Within r2SCAN-D4//PBE0-D3(BJ), the gas-phase reaction Sb(NMe2)3 + H2O → Sb(NMe2)2(OH) + HNMe2 (remark: not checked against measurements) is found to have a heat of reaction at 298 K (ΔH, negative if exothermic) of -31.1 kJ/mol.
Within PW6B95-D3(BJ)//ωB97X-D3(BJ), the gas-phase formation of Rh(C$_2$H$_5$)(CO)$_2$ and Zn(CH$_2$CHCH$_2$)(C$_2$H$_5$) from Rh(CH$_2$CHCH$_2$)(CO)$_2$ and Zn(C$_2$H$_5$)$_2$ via ligand exchange (remark: not checked against measurements) is found to have a heat of reaction ΔH at 298 K of 92.5 kJ/mol.
Within ωB97M-V//PBE0-D3(BJ), the gas-phase reaction Al(EtCp)(CH3)2 → Al(cyclo[C(CH2CH2)CHCHCHCH])(CH3) + CH4 (remark: not checked against measurements) is found to have a ΔH$_{rxn}$ at 298 K of 61.1 kJ/mol.
the gas-phase reaction Al(iBu)3 + HF → Al(iBu)2F + isobutane was studied in ωB97M(2)//PBE0-D3(BJ), where its heat of reaction at 298 K (ΔH, negative if exothermic) equals -196.6 kJ/mol.
Within r2SCAN-D4//ωB97X-D3(BJ), the gas-phase formation of GeH$_3$OCHO and H$_2$ from GeH$_4$ and HCOOH by protonolysis is found to have a heat of reaction ΔH at 298 K of -27.4 kJ/mol.
the gas-phase reaction Mg(OEt)2 + NH3 → Mg(NH2)(OEt) + EtOH was studied in CCSD(T)//PBE0-D3(BJ) (remark: not checked against measurements), where its heat of reaction at 298 K (ΔH, negative if exothermic) equals 61.3 kJ/mol.
Within r2SCAN+rVV10//PBE0-D3(BJ), the gas-phase reaction cyclo[C(CH2CH3)(SiH3)CHCHCHCH] → cyclo[CH(CH2CH3)CHCHCHCH] + SiH2 (remark: not checked against measurements) is found to have a ΔH$_{rxn}$ at 298 K of 267.4 kJ/mol.
Within ωB97M-V//ωB97X-D3(BJ), the gas-phase reaction Si(OCH3)3(CH2CH2CH3) + Si(CH3)(OSiH3)3 → Si(CH3)(OCH3)2(CH2CH2CH3) + Si(OCH3)(OSiH3)3 (second reactant: a molecular model of a methyl; surface modeled: a low-k organosilicate) (remark: not checked against measurements) is found to have a heat of reaction ΔH at 298 K of 6.1 kJ/mol, a reaction Gibbs free energy (T = 100 °C, p = 1 bar) of -1.7 kJ/mol, a reaction Gibbs free energy (T = 200 °C, p = 1 bar) of -3.3 kJ/mol, a reaction Gibbs free energy (T = 300 °C, p = 1 bar) of -4.9 kJ/mol and a reaction Gibbs free energy (T = 400 °C, p = 1 bar) of -6.3 kJ/mol.
the gas-phase silylation Rh(acac)(cod) + SiH4 → Rh(SiH3)(cod) + Hacac (Hacac: acetylacetone (enol), acac: acetylacetonate, cod: 1,5-cyclooctadiene) was studied in PW6B95-D3(BJ)//ωB97X-D3(BJ) (remark: not checked against measurements), where its heat of reaction ΔH at 298 K equals 137.4 kJ/mol.
the gas-phase reaction Zr(CH3)2Cp2 → ZrCp2 + C2H6 was studied in optB88-vdW//PBE0-D3(BJ) (remark: not checked against measurements), where its ΔH$_{rxn}$ at 298 K equals 173.2 kJ/mol.
Within PBE0-D3(BJ)//ωB97X-D3(BJ), the gas-phase insertion pathway from BCl$_3$ + SiCl$_2$ to BCl$_2$SiCl$_3$ is found to have a heat of reaction ΔH at 298 K of -154.7 kJ/mol.
Within optB88-vdW//PBE0-D3(BJ), the gas-phase reaction CH3CH(CH3)NCH2 → CH3CHNCH2 + CH3 (remark: not checked against measurements) is found to have a ΔH$_{rxn}$ at 298 K of 291.4 kJ/mol.